monoclinic Cu<sub>2</sub>ZnSiSe<sub>2</sub>S<sub>2</sub> in C2
functional: r2SCAN meta-GGA
electron mass in the lightest direction: 0.19 mₑ
electron mass in the heaviest direction: 0.23 mₑ
density-of-states mass of the electrons: 0.19 mₑ
electrons' distance to the next band at their edge: 0.81 eV
electrons' least distance to the next band, among the states near their edge: 0.73 eV
distance from the electrons' edge to the other spin's: 0.00 eV

orthorhombic Ca<sub>2</sub>Ge (dicalcium germanide) in Pnma
functional: r2SCAN meta-GGA
electron mass in the lightest direction: 0.15 mₑ
electron mass in the heaviest direction: 0.74 mₑ
electrons' distance to the next band at their edge: 0.74 eV
electrons' least distance to the next band, among the states near their edge: 0.58 eV
distance from the electrons' edge to the other spin's: 0.00 eV
hole mass in the lightest direction: 0.19 mₑ

antiperovskite Ca<sub>3</sub>BiN in Pm-3m
functional: a calculation of effective masses (r2SCAN on HSE06's structure, without spin-orbit coupling)
electron mass in the lightest direction: 0.28 mₑ
electron mass in the heaviest direction: 0.28 mₑ
density-of-states mass of the electrons: 0.52 mₑ
electrons' distance to the next band at their edge: 0.00 eV
electrons' least distance to the next band, among the states near their edge: 0.00 eV
distance from the electrons' edge to the other spin's: 0.00 eV

rhombohedral ordered Cd<sub>0.8</sub>Zn<sub>0.2</sub>Se in R3m
functional: r2SCAN+rVV10
electron mass in the lightest direction: 0.11 mₑ
electron mass in the heaviest direction: 0.11 mₑ
electrons' distance to the next band at their edge: 1.23 eV
electrons' least distance to the next band, among the states near their edge: 1.06 eV
distance from the electrons' edge to the other spin's: 0.00 eV
hole mass in the lightest direction: 0.63 mₑ

Ba2PrInSe5 in Cmc21
functional: r2SCAN+rVV10
electron mass in the lightest direction: 0.17 mₑ
electron mass in the heaviest direction: 0.50 mₑ
density-of-states mass of the electrons: 0.27 mₑ
electrons' distance to the next band at their edge: 0.63 eV
electrons' least distance to the next band, among the states near their edge: 0.49 eV
distance from the electrons' edge to the other spin's: 0.00 eV